First-principles data

HfO2 (space group Pca21), F on O's site next to Sc on Hf's site, charge +1, spin 1/2, on the O site with 3 Hf at a mean 2.10 Å, about C1 symmetry, nucleus: O with 3 Hf at 2.03 to 2.23 Å, 2.56 Å from the atom with the most spin by PBEsol on HSE06 geometries (remark: a lower, rearranged state exists; the electron may be partly the host's own) → isotropic ¹⁷O hyperfine coupling a -10.0 MHz, axial ¹⁷O hyperfine coupling b (A∥ = a + 2b) -22.2 MHz, quadrupole coupling eQVzz/h of ¹⁷O 1.92 MHz, net spin on the atom (in its Voronoi cell) 0.142 electrons
monoclinic ZrO2 (space group P21/c), C on O's site next to Sc on Zr's site, charge +1, spin 1, on the O site with 3 Zr at a mean 2.09 Å, about C1 symmetry, nucleus: O with 1 Sc at 2.19 Å and 3 Zr at 2.19 to 2.24 Å, 2.68 Å from the atom with the most spin by PBEsol on HSE06 geometries → isotropic ¹⁷O hyperfine coupling a -6.72 MHz, axial ¹⁷O hyperfine coupling b (A∥ = a + 2b) -2.36 MHz, quadrupole coupling eQVzz/h of ¹⁷O -0.62 MHz, net spin on the atom (in its Voronoi cell) 0.043 electrons
corundum (aluminum oxide), C-La pair (C_O–La_Al), charge -1, spin 1/2, about C1 symmetry, nucleus: O with 4 Al at 1.85 to 1.95 Å, 2.67 Å from the atom with the most spin by PBEsol on HSE06 geometries → isotropic ¹⁷O hyperfine coupling a -19.0 MHz, axial ¹⁷O hyperfine coupling b (A∥ = a + 2b) -3.79 MHz, quadrupole coupling eQVzz/h of ¹⁷O 1.95 MHz, net spin on the atom (in its Voronoi cell) 0.027 electrons
ordered Hf0.5Zr0.5O2 (space group Pc, monoclinic), La-Ti pair (La_Hf–Ti_Hf), polar orthorhombic phase, Hf and Zr in alternate (001) planes, charge 0, spin 1/2, about C1 symmetry, nucleus: O with 2 Hf at 2.05 to 2.13 Å and 1 Zr at 2.18 Å, 2.68 Å from the atom with the most spin by DD-PBE0 on HSE06 geometries (remark: a lower, rearranged state exists) → isotropic ¹⁷O hyperfine coupling a -6.51 MHz, axial ¹⁷O hyperfine coupling b (A∥ = a + 2b) -7.02 MHz, quadrupole coupling eQVzz/h of ¹⁷O 0.99 MHz, net spin on the atom (in its Voronoi cell) 0.040 electrons